DFT results

hafnium diselenide, 2D sheet by PBE -> hole effective mass m_h* harmonically averaged over directions 0.183 m_0
Si3TiV4 (#140), +1.2% biaxial strain parallel to (001) by r²SCAN -> E_strain 4.683 meV atom⁻¹, avg. in-plane stress (+ = tension) 4.973 GPa
MoB-type tungsten monoboride by revTPSS -> formation energy -0.5 eV atom⁻¹ [lab value: formation enthalpy = -17 kcal/mol (298 K)]
NiClI, sheet, -1.2% biaxial strain in its plane by PBE (remark: doubtful) -> magnetic moment 0.7 Bohr magnetons per atom
ordered GaSe0.625S0.375 (#156), (0001) in-plane biaxial strain of +1%, no out-of-plane cell relaxation by HSE06@PBE -> computed E_g (direct) 1.687 eV
SbTeTh (#129) by MACE-MPA-0 (machine-learned potential) -> V/N 30 Å^3/atom
HfMoO5 (#5), at a pressure of 2 GPa by PBEsol -> V/N 12 Å^3/atom
CoHo2Ni2Rh (#62) by PBE -> formation energy -0.4 eV atom⁻¹